Simulation summary

1. CsKAg2TiTe4 (Pma2): GGA-PBEsol energy of mixing from Cs2Ag2TiTe4 and K2Ag2TiTe4 in the P42/mcm structure 3.669 meV/atom